Compound  Space group  Theory  Result
BaZr$_{3}$Se$_{6}$  P2$_{1}$/m, monoclinic  r2SCAN+rVV10  shortest Zr–Se bond length 2.63 Å; shortest Ba–Se bond length 3.25 Å
ZrTiSn  P4/nmm, tetragonal  r2SCAN  nearest-neighbour Ti–Ti distance 2.85 Å; shortest Ti–Sn bond length 2.87 Å; shortest Zr–Sn bond length 2.95 Å
Y$_{7}$In$_{3}$C$_{2}$  Cmmm, orthorhombic  r2SCAN  shortest Y–C bond length 2.36 Å; shortest Y–In bond length 3.36 Å
ZrPd5Sn  P4/mmm  r2SCAN  shortest Pd–Sn bond length 2.68 Å; nearest-neighbour Pd–Pd distance 2.80 Å; shortest Zr–Pd bond length 2.80 Å
V$_{12}$W$_{3}$Mo  P4/mmm, tetragonal  r2SCAN  nearest-neighbour V–V distance 2.62 Å; shortest V–W bond length 2.62 Å; shortest V–Mo bond length 2.63 Å
SrIn$_{4}$Ge$_{2}$  Cmmm, orthorhombic  r2SCAN  nearest-neighbour Ge–Ge distance 2.47 Å; shortest In–Ge bond length 2.97 Å; shortest Sr–Ge bond length 3.43 Å
Ca$_{2}$Pd$_{3}$CuGe$_{4}$  P$\bar{4}$m2, tetragonal  r2SCAN  shortest Pd–Ge bond length 2.47 Å; shortest Cu–Ge bond length 2.48 Å; shortest Ca–Pd bond length 3.25 Å
KEuPd$_{4}$  F$\bar{4}$3m, cubic  r2SCAN  nearest-neighbour Pd–Pd distance 2.75 Å; shortest Eu–Pd bond length 3.22 Å; shortest K–Pd bond length 3.23 Å
AgCoIrF6  P-31c  r2SCAN+U  shortest Ir–F bond length 2.02 Å; shortest Co–F bond length 2.05 Å; shortest Ag–F bond length 2.44 Å
Mg$_{3}$AsP  P2$_{1}$/m, monoclinic  r2SCAN+rVV10  shortest Mg–P bond length 2.47 Å; shortest Mg–As bond length 2.68 Å
Zr$_{2}$ON$_{2}$  Cc, monoclinic  r2SCAN  shortest Zr–N bond length 2.04 Å; shortest Zr–O bond length 2.07 Å
V11Co  Immm  r2SCAN  shortest V–Co bond length 2.52 Å; nearest-neighbour V–V distance 2.52 Å
Y$_{2}$Ni$_{3}$AuGa$_{4}$  P$\bar{4}$m2, tetragonal  r2SCAN  shortest Ni–Ga bond length 2.31 Å; shortest Au–Ga bond length 2.52 Å; shortest Y–Ni bond length 3.07 Å
CsKZnH4  Cmcm  r2SCAN  shortest Zn–H bond length 1.63 Å; shortest K–H bond length 2.77 Å; shortest Cs–H bond length 2.98 Å
Co$_{3}$Ir  I4/mmm, tetragonal  r2SCAN  nearest-neighbour Co–Co distance 2.56 Å; shortest Co–Ir bond length 2.56 Å
Nd$_{2}$H$_{2}$I$_{3}$Br  P3m1, trigonal  r2SCAN+rVV10  shortest Nd–H bond length 2.36 Å; shortest Nd–Br bond length 3.03 Å; shortest H–I bond length 3.19 Å; shortest Nd–I bond length 3.20 Å
Sr$_{6}$AsP$_{2}$I$_{3}$  C2/m, monoclinic  r2SCAN+rVV10  shortest Sr–P bond length 3.02 Å; shortest Sr–As bond length 3.06 Å; shortest Sr–I bond length 3.49 Å
NbPdPt  Imm2  r2SCAN  shortest Nb–Pt bond length 2.79 Å; shortest Pd–Pt bond length 2.80 Å
K4AgZn3F12  Im-3m  r2SCAN  shortest Zn–F bond length 1.95 Å; shortest Ag–F bond length 2.17 Å; shortest K–F bond length 2.92 Å
MgCu2-type CaAl$_{2}$  -  r2SCAN  nearest-neighbour Al–Al distance 2.82 Å; shortest Ca–Al bond length 3.31 Å
RbTl3U2Se6  C2/m  r2SCAN+rVV10  shortest U–Se bond length 2.65 Å; shortest Tl–Se bond length 3.08 Å; shortest Rb–Se bond length 3.28 Å
AgAu$_{3}$Zn$_{6}$  P2$_{1}$/m, monoclinic  r2SCAN  shortest Au–Zn bond length 2.69 Å; shortest Ag–Zn bond length 2.72 Å; nearest-neighbour Zn–Zn distance 2.72 Å
MgNpO$_{4}$  Cmmm, orthorhombic  r2SCAN  shortest Np–O bond length 1.92 Å; shortest Mg–O bond length 2.04 Å
Fe$_{8}$Al$_{4}$C  Pmm2, orthorhombic  r2SCAN  shortest Fe–C bond length 1.85 Å; shortest Al–C bond length 2.03 Å; shortest Fe–Al bond length 2.47 Å; nearest-neighbour Fe–Fe distance 2.52 Å